DFT results

diffusion of the Ru self-interstitial along the coincidence interface of RuAl(110) with Ti(0001), matched at 10:18 surface cells, rotated by 5.3°, Ti strained by -2.2% and -4.2% / RPBE (remark: the same calculation in r2SCAN missed its lab check; an idealized interface) / defect formation energy at the boundary minus that of the same defect in bulk RuAl -4.05 eV
pair of neutral Br and In atoms in vacuum, lowest of the calculated electronic states / scalar-relativistic r²SCAN / energy of the HOMO with the atoms 0.3 Å apart -2.99 eV / energy of the HOMO with the atoms 0.35 Å apart -3.31 eV / energy of the HOMO with the atoms 0.4 Å apart -2.17 eV / energy of the HOMO with the atoms 0.45 Å apart -3.03 eV / energy of the HOMO with the atoms 0.5 Å apart -3.29 eV / energy of the HOMO with the atoms 0.6 Å apart -2.53 eV
silicon (100) surface, 2×1 dimer reconstruction, with one hydrogen atom on each dimer atom, reaction Si-H* + Ru(C6H6)(chd) → Si-Ru(chd)(C6H6·H)* (Ru(C6H6)(chd) = (benzene)(1,3-cyclohexadiene)ruthenium), 1.18 nm² periodic slab, gas held at 10 Pa / transition-state theory on rev-vdW-DF2//r²SCAN+rVV10 (remark: this method missed its lab check on sticking probabilities; a higher saddle may lie on the way; a lower path may exist; an unconfirmed saddle) / activation energy of the reaction from the adsorbed state, from the local Arrhenius slope at 250 °C 0.85 eV / lg(k/s⁻¹) for the reaction starting from the adsorbed state, 250 °C 4.5 / log10 of the reverse rate constant in s⁻¹ at 250 °C 6.8 / log10(r_fwd / s⁻¹) per site at 250 °C, reverse reaction neglected -4.3
SiOCH, modeled as methylated amorphous SiO2 with 2.8 Si-CH3 and 1.4 OH per nm², reaction O-H* + SiMe3(OMe) → O-SiMe3* + MeOH (SiMe3(OMe) = methoxytrimethylsilane), slab cell with a surface area of 1.45 nm² / r²SCAN+rVV10 (remark: one patch of a glass that a learned potential made; the slab may have a lower form) / interatomic distance across the newly formed Si–O bond in the relaxed product 1.65 Å
a-InGaO (In:Ga = 1:1), O atom (bonded to 3 In and 1 Ga; 3.72 Å from the defect) at interstitial H (charge -1; as H on metal; nearest metals Ga at 1.7 Å, In at 2.0 Å, Ga at 3.3 Å, In at 3.3 Å and In at 3.4 Å) / HSE06 on r²SCAN geometries (remark: such values missed their lab check; a learned potential made the glass; usually not the lowest form at this charge) / ¹⁷O C_Q -1.46 MHz
SiO2 on Si0.75Ge0.25(001) strained to Si, Si dangling bond (backed by two Si and one Ge, a model of the Pb1 centre) with added OH near the interface, 1.0 Å into the Si0.75Ge0.25 from interface 1 / r2SCAN meta-GGA (remark: one site in one model; the site was built around H, so may be tight; a lower structure may be missing; not checked against measurements) / passivation reaction energy (negative if exothermic) exchanging atoms with O2 molecules and H2 molecules (Fermi level at mid-gap of Si0.75Ge0.25) -3.86 eV / passivation reaction energy (negative if exothermic) from H2O, releasing 1/2 H2 (Fermi level at mid-gap of Si0.75Ge0.25) -1.38 eV
TiAl3 [I4/mmm], Sn migration by the vacancy mechanism, on Al's site, paired with a vacancy of Al / PBEsol on r²SCAN geometries (remark: not checked against measurements) / binding energy of the solute–vacancy pair (positive values mean binding) 0.27 eV
OH on Al/Rh-terminated RhAl(110) / RPBE//rev-vdW-DF2 (remark: the same calculation in rev-vdW-DF2 missed its lab check) / formation energy (reference species: H2O(g), H2(g)) -0.18 eV